Calculated properties

| compound | space group | system | functional | remark | average electron effective mass [m0] | experiment |
|---|---|---|---|---|---|---|
| CdZn₇S₇Se | #156 | - | mTASK | - | 0.28 | - |
| CdBe7S5Se3 | P3m1 | - | r2SCAN meta-GGA | doubtful | 0.54 | - |
| TaNb₂VO₁₀ | #8 | external pressure of 8 GPa | MS2 | - | 0.66 | - |
| C10H14O4Pt | P-1 | -1.6% biaxial strain in the (001) plane | r2SCAN+D3(BJ) | - | 2.38 | - |
| β-Lu₂Si₂O₇ | - | external pressure of 3 GPa | DFT (PBEsol) | - | 0.46 | - |
| LaTiNO₂ | #24 | ε_biax = +3% in the (001) plane | r2SCAN meta-GGA | - | 0.95 | - |
| C2H8ClN5O | P-1 | -1.5% uniaxial strain along [001] | HSE06+D3(BJ) | doubtful | 4.42 | - |
| SnS₂O₈ | #12 | - | r2SCAN+rVV10 | - | 0.74 | - |
| WSe₂ | #187 | external pressure of 4 GPa | DFT-LDA | - | 0.45 | - |
| BaSrSn₂Se₄ | #10 | - | HSE06 hybrid DFT | - | 0.24 | - |
| C₁₈H₁₄N₂S₄ | #14 | ε_biax = -0.5% in the (100) plane | r2SCAN+D3(BJ) | doubtful | 2.90 | - |
| rhombohedral Bi2Te3 | R-3m | +1.6% uniaxial strain along [0001] | HLE17 | - | 0.15 | unstrained Bi2Te3 (tetradymite, R-3m): electron mass = 0.58 m_e (density-of-states) |
| KCdInCl₆ | #149 | in the RbCdInCl₆ lattice | HSE06 hybrid DFT | - | 0.58 | - |
| InGa₄AlP₆ | #25 | +3% axial strain in the [001] direction | HSE06 hybrid DFT | - | 0.40 | - |
| Cs₂YbBrCl₃ | #65 | - | DFT (PBEsol) | - | 0.38 | - |
| Pb2H2Cl4 | P21/c | - | rMS-RPBEl | - | 0.78 | - |
| La₂Sn₂O₇ | #227 | -2% axial strain in the [001] direction | revTPSS | - | 0.33 | - |
| hexagonal WO3 | P6/mmm | - | r2SCAN meta-GGA | - | 0.28 | WO3 (P21/c): electron mass = 0.9 m_e (298 K, approximate value) |
| GaYN₂ | #164 | - | SCAN+rVV10 | - | 0.23 | - |
| Pb₃HgS₄ | #1 | - | MS-PBEl | - | 0.29 | - |
| Hg3GeO4 | P1 | +1.5% biaxial strain in the (100) plane, other dimensions held | rev-vdW-DF2 | - | 0.60 | - |
| Mg5ZnSe3Te3 | P3m1 | +0.75% biaxial strain in the (11-20) plane | r2SCAN meta-GGA | - | 0.20 | - |
| MgCu₂SiSSe₃ | #8 | (001) plane strained biaxially by +1.6%, remaining dimensions unchanged | WC | - | 0.15 | - |
| MgSn₂O₃ | #12 | ε_biax = -3% in the (001) plane | r2SCAN+D3(BJ) | - | 0.58 | - |